Ba2In2O5 [Ima2]; r²SCAN; mean electron effective mass: 0.27 m_e
K2Sn4SeS7 [P1, triclinic]; r²SCAN; mean electron effective mass: 0.78 m_e
BaPbSn2O6 [Pmm2], -1.5% biaxial strain in the (010) plane; TPSS; mean electron effective mass: 0.25 m_e
C6H2B2Cl2O4 [P-1, triclinic]; r2SCAN+D3(BJ)-ATM (remark: doubtful); mean electron effective mass: 2.54 m_e
C6H12Se2 [P-1], at 1 GPa; rVV10; mean electron effective mass: 2.32 m_e
Be2CuScTe4 [Aem2, orthorhombic]; GGA-PBEsol; mean electron effective mass: 1.02 m_e
MgCd3Zn2S6 [P3m1, trigonal], -2% equibiaxial strain in (11-20); r²SCAN; mean electron effective mass: 0.21 m_e
Ga2Al2NSb3 [C2, monoclinic]; r²SCAN (remark: doubtful: the gap is so narrow that the bands may be inverted); mean electron effective mass: 0.08 m_e
bismuth selenide iodide (BiSeI) [P2_1/m, monoclinic]; r2SCAN+D3(BJ); mean electron effective mass: 0.25 m_e
Cd3Mg3S2Se4 [P3m1, trigonal], -3% [11-20] uniaxial strain, lateral dimensions fixed; r²SCAN; mean electron effective mass: 0.19 m_e
Ca2LuSbO6 [C2/m, monoclinic]; AM05; mean electron effective mass: 0.40 m_e
C5H10N2O7P2 [P-1, triclinic]; rVV10 (remark: doubtful); mean electron effective mass: 7.96 m_e
BaSrSn2Br12 [R-3m, rhombohedral]; r²SCAN; mean electron effective mass: 0.34 m_e
Zr3Si5C8 [P3m1]; GGA-PBEsol; mean electron effective mass: 0.85 m_e
BeMg2SeTe2 [Imm2, orthorhombic]; r²SCAN; mean electron effective mass: 0.41 m_e
C15H10O2 [P-1, triclinic], pressure: 4.5 GPa; rVV10; mean electron effective mass: 1.32 m_e
Al2Se3S2 [Cm, monoclinic]; PBEsol+D3; mean electron effective mass: 0.57 m_e
silicon diphosphate (SiP2O7) [P6_3/m, hexagonal], -1% equibiaxial strain in (0001); revTPSS; mean electron effective mass: 0.53 m_e
Sr2HfPtO6 [C2/m], at 5 GPa; HSE; mean electron effective mass: 0.46 m_e
Pb2ZnS2Se [Cmc21], -0.5% biaxial strain in the (001) plane; r²SCAN; mean electron effective mass: 0.38 m_e
AuC2N3 [Cmcm, orthorhombic]; r²SCAN; mean electron effective mass: 0.29 m_e
In3Ga3P5As [P3m1]; GGA-PBEsol; mean electron effective mass: 0.06 m_e
C3H3IO2 [Cmce, orthorhombic], pressure: 0.5 GPa; r2SCAN+rVV10; mean electron effective mass: 1.84 m_e
Mg8SeTe7 [Pmm2], +4.5% uniaxial strain along [010]; HSE; mean electron effective mass: 0.20 m_e